Relaxed structures from a DFT study of NiCp2 adsorbed on β-Si3N4(0001) with 6.0 NH2 and 6.0 NH per nm²

They can include metastable forms and reference structures, such as a clean host or a free molecule. Learned potentials proposed many of the starting structures, and made any amorphous part.

A slab (C10H55N69NiSi45, net moment 2 μB), relaxed in r2SCAN+rVV10 with the first 60 atoms held:
180
Lattice="13.1581 0 0 -6.5791 11.3953 0 0 0 30" pbc="T T F"
H 10.907 0.976 5
H 6.859 1.361 5
H 1.971 1.461 5
H 4.328 4.775 5
H 0.28 5.159 5
H 8.55 5.26 5
H -2.251 8.573 5
H 6.859 8.957 5
H 1.971 9.058 5
H 4.546 1.866 5.36
H -0.657 2.727 5.36
H 9.268 3.005 5.359
H -2.033 5.664 5.36
H 5.922 6.525 5.36
H 2.689 6.803 5.359
H 4.546 9.463 5.36
H -0.657 10.323 5.36
H -3.89 10.602 5.359
N 8.772 0 6.197
Si 10.487 0.212 6.197
Si 7.731 1.379 6.197
Si 1.52 2.207 6.197
N -0.203 2.392 6.197
N 4.609 2.426 6.197
N 8.752 2.779 6.197
N 2.193 3.798 6.197
Si 3.908 4.011 6.197
Si 1.152 5.177 6.197
Si 8.099 6.006 6.197
N -1.97 6.225 6.197
N 6.376 6.191 6.197
N 2.173 6.577 6.197
N -4.386 7.597 6.197
Si -2.672 7.809 6.197
Si 7.731 8.975 6.197
Si 1.52 9.804 6.197
N -0.203 9.989 6.197
N 4.609 10.023 6.197
N -4.406 10.375 6.197
N 4.386 0 7.649
N 10.985 1.02 7.649
N 1.97 1.372 7.649
N 6.782 1.406 7.649
Si 5.059 1.591 7.649
Si -1.152 2.42 7.649
Si 9.251 3.586 7.649
N -2.193 3.799 7.649
N 4.406 4.818 7.649
N 0.203 5.205 7.649
N 8.549 5.171 7.649
Si -1.52 5.389 7.649
Si 5.427 6.218 7.649
Si 2.672 7.384 7.649
N 4.386 7.597 7.649
N -2.173 8.617 7.649
N 1.97 8.969 7.649
N 6.782 9.003 7.649
Si 5.059 9.188 7.649
Si -1.152 10.017 7.649
Si -3.908 11.183 7.649
N 8.772 0 9.131
Si 10.493 0.2 9.102
Si 7.738 1.391 9.102
Si 1.506 2.207 9.102
N -0.219 2.391 9.095
N 4.616 2.412 9.096
N 8.76 2.793 9.094
N 2.192 3.798 9.132
Si 3.913 3.998 9.102
Si 1.159 5.189 9.102
Si 8.085 6.007 9.103
N -1.962 6.211 9.094
N 6.36 6.189 9.095
N 2.181 6.59 9.095
N -4.386 7.597 9.133
Si -2.665 7.797 9.101
Si 7.738 8.988 9.102
Si 1.506 9.805 9.102
N -0.22 9.989 9.095
N 4.617 10.01 9.094
N -4.398 10.389 9.096
N 10.991 1.003 10.556
N 1.951 1.375 10.558
N 6.796 1.423 10.557
Si 5.076 1.587 10.558
Si -1.163 2.408 10.556
Si 9.247 3.603 10.555
N -2.192 3.798 10.646
N 4.409 4.801 10.556
N 0.216 5.219 10.557
N 8.532 5.176 10.557
Si -1.505 5.385 10.555
Si 5.415 6.206 10.556
Si 2.667 7.4 10.557
N 4.386 7.596 10.649
N -2.168 8.597 10.556
N 1.952 8.973 10.556
N 6.794 9.017 10.555
Si 5.074 9.184 10.556
Si -1.164 10.004 10.556
Si -3.914 11.197 10.559
N 4.385 -0.001 10.655
N -0.158 2.421 11.939
N 4.56 2.455 11.937
N 8.756 2.728 11.936
N -2.022 6.246 11.937
N 6.42 6.214 11.937
N 2.174 6.524 11.94
N -0.154 10.025 11.935
N 4.556 10.05 11.935
N -4.409 10.318 11.941
Si 10.476 0.229 12.02
Si 7.726 1.368 12.021
Si 1.536 2.21 12.02
Si 3.896 4.027 12.021
Si 1.143 5.163 12.021
Si 8.114 6.004 12.022
Si -2.685 7.819 12.018
Si 7.717 8.955 12.022
Si 1.54 9.809 12.018
N 8.772 0.003 12.183
N 2.191 3.799 12.187
N 8.769 7.595 12.194
H 4.146 1.825 12.624
H 9.508 2.689 12.623
H -0.499 3.099 12.62
H -2.439 5.613 12.619
H 2.931 6.479 12.621
H 6.079 6.894 12.616
H 4.134 9.417 12.614
H -3.643 10.253 12.612
H -0.48 10.725 12.602
N 10.918 1.128 13.428
N 6.726 1.298 13.42
N 2.096 1.371 13.427
N 4.336 4.928 13.429
N 0.141 5.095 13.428
N 8.672 5.171 13.431
N -2.217 8.735 13.4
N 6.698 8.88 13.41
N 2.095 8.978 13.429
H 1.794 0.412 13.538
H -1.237 8.963 13.486
H 6.009 9.605 13.543
H 11.896 1.333 13.567
H 6.05 2.029 13.582
H 8.356 4.221 13.566
H 5.317 5.129 13.565
H -0.53 5.84 13.557
H 1.788 8.026 13.564
H 10.473 0.821 14.282
H 7.158 0.988 14.278
H 1.992 1.889 14.289
H 3.904 4.605 14.283
H 0.637 4.89 14.284
H 8.604 5.706 14.286
H -2.629 8.485 14.287
H 7.128 8.6 14.278
H 2.04 9.515 14.283
H -2.19 11.289 14.453
C -1.908 11.32 15.493
H -4.296 8.188 15.573
H -5.647 10.516 15.644
H -0.7 9.457 15.752
H 3.694 1.794 16.218
C -1.123 10.353 16.18
C 4.304 0.928 16.428
C -4.449 8.809 16.444
C -5.168 10.035 16.483
Ni -3.102 10.418 17.039
C -1.012 10.759 17.54
C 4.855 0.581 17.693
C -3.952 8.546 17.749
C -5.117 10.527 17.815
H -3.354 7.696 18.04
H 1.022 0.051 18.167
H -0.496 10.222 18.322
H 4.732 1.133 18.613
C -4.366 9.607 18.596
H -4.136 9.706 19.646

A slab (C10H55N69NiSi45, net moment 2 μB), relaxed in r2SCAN+rVV10 with the first 60 atoms held:
180
Lattice="13.1581 0 0 -6.5791 11.3953 0 0 0 30" pbc="T T F"
H 10.907 0.976 5
H 6.859 1.361 5
H 1.971 1.461 5
H 4.328 4.775 5
H 0.28 5.159 5
H 8.55 5.26 5
H -2.251 8.573 5
H 6.859 8.957 5
H 1.971 9.058 5
H 4.546 1.866 5.36
H -0.657 2.727 5.36
H 9.268 3.005 5.359
H -2.033 5.664 5.36
H 5.922 6.525 5.36
H 2.689 6.803 5.359
H 4.546 9.463 5.36
H -0.657 10.323 5.36
H -3.89 10.602 5.359
N 8.772 0 6.197
Si 10.487 0.212 6.197
Si 7.731 1.379 6.197
Si 1.52 2.207 6.197
N -0.203 2.392 6.197
N 4.609 2.426 6.197
N 8.752 2.779 6.197
N 2.193 3.798 6.197
Si 3.908 4.011 6.197
Si 1.152 5.177 6.197
Si 8.099 6.006 6.197
N -1.97 6.225 6.197
N 6.376 6.191 6.197
N 2.173 6.577 6.197
N -4.386 7.597 6.197
Si -2.672 7.809 6.197
Si 7.731 8.975 6.197
Si 1.52 9.804 6.197
N -0.203 9.989 6.197
N 4.609 10.023 6.197
N -4.406 10.375 6.197
N 4.386 0 7.649
N 10.985 1.02 7.649
N 1.97 1.372 7.649
N 6.782 1.406 7.649
Si 5.059 1.591 7.649
Si -1.152 2.42 7.649
Si 9.251 3.586 7.649
N -2.193 3.799 7.649
N 4.406 4.818 7.649
N 0.203 5.205 7.649
N 8.549 5.171 7.649
Si -1.52 5.389 7.649
Si 5.427 6.218 7.649
Si 2.672 7.384 7.649
N 4.386 7.597 7.649
N -2.173 8.617 7.649
N 1.97 8.969 7.649
N 6.782 9.003 7.649
Si 5.059 9.188 7.649
Si -1.152 10.017 7.649
Si -3.908 11.183 7.649
N 8.772 0 9.131
Si 10.493 0.2 9.1
Si 7.738 1.39 9.102
Si 1.506 2.208 9.102
N -0.219 2.393 9.095
N 4.617 2.413 9.095
N 8.76 2.793 9.095
N 2.193 3.799 9.132
Si 3.914 3.999 9.103
Si 1.159 5.189 9.102
Si 8.085 6.006 9.103
N -1.962 6.211 9.095
N 6.36 6.19 9.095
N 2.181 6.59 9.095
N -4.387 7.597 9.131
Si -2.666 7.797 9.102
Si 7.737 8.987 9.103
Si 1.506 9.805 9.102
N -0.219 9.988 9.095
N 4.617 10.009 9.095
N -4.399 10.389 9.095
N 4.386 0 10.649
N 10.991 1.002 10.552
N 1.954 1.375 10.556
N 6.794 1.418 10.555
Si 5.075 1.587 10.556
Si -1.163 2.408 10.556
Si 9.244 3.603 10.558
N 4.411 4.802 10.556
N 0.216 5.218 10.557
N 8.53 5.176 10.557
Si -1.505 5.386 10.558
Si 5.417 6.207 10.557
Si 2.668 7.4 10.557
N 4.386 7.597 10.65
N -2.169 8.599 10.556
N 1.951 8.972 10.557
N 6.795 9.018 10.558
Si 5.075 9.184 10.557
Si -1.164 10.004 10.556
Si -3.911 11.197 10.556
N -2.194 3.798 10.654
N -0.152 2.425 11.936
N 4.566 2.455 11.938
N 8.747 2.725 11.938
N 6.422 6.218 11.94
N -2.014 6.252 11.941
N 2.174 6.526 11.941
N -0.16 10.012 11.939
N 4.558 10.05 11.937
N -4.402 10.321 11.94
Si 10.47 0.227 12.012
Si 7.72 1.362 12.019
Si 1.544 2.21 12.018
Si 3.901 4.027 12.021
Si 1.147 5.162 12.018
Si 8.116 6.008 12.023
Si -2.682 7.825 12.02
Si 7.722 8.96 12.023
Si 1.535 9.804 12.019
N 2.195 3.8 12.184
N -4.386 7.598 12.183
N 2.188 11.394 12.182
H 4.154 1.823 12.623
H 9.511 2.667 12.612
H -0.478 3.123 12.604
H -2.444 5.621 12.617
H 2.932 6.479 12.621
H 6.081 6.892 12.624
H 4.143 9.418 12.621
H -3.639 10.264 12.614
H -0.502 10.69 12.62
N 10.911 1.152 13.394
N 6.722 1.287 13.429
N 2.109 1.378 13.422
N 4.339 4.928 13.429
N 0.143 5.086 13.427
N 8.687 5.176 13.422
N -2.245 8.727 13.428
N 6.721 8.896 13.43
N 2.097 8.977 13.431
H 1.84 0.413 13.545
H 11.884 1.401 13.498
H 6.064 2.037 13.588
H 8.393 4.222 13.569
H 5.318 5.132 13.568
H -0.519 5.837 13.567
H 1.786 8.025 13.566
H -1.265 8.928 13.567
H 6.053 9.643 13.559
H 10.51 0.871 14.277
H 7.198 1.017 14.277
H 2.054 1.901 14.285
H 3.903 4.608 14.283
H 0.644 4.87 14.278
H 8.692 5.702 14.284
H -2.682 8.408 14.282
H 7.21 8.688 14.289
H 2.021 9.515 14.283
H -1.868 3.696 14.628
H 0.035 0.577 15.127
H 9.072 2.42 15.441
C 10.936 3.627 15.645
H 4.418 10.712 16.032
C 9.765 2.95 16.079
C -0.306 0.554 16.151
C 5.108 11.29 16.629
C -1.598 4.192 16.789
H -0.679 4.759 16.796
Ni 11.496 2.034 17.012
H 1.223 1.78 17.22
C 0.322 1.187 17.256
C 9.665 3.097 17.49
C 10.776 3.865 17.93
C 11.597 0.119 18.029
H 8.892 2.683 18.12
C -0.452 0.918 18.417
H 4.238 11.154 18.681
H -2.16 4.132 18.951
H -0.245 1.274 19.415
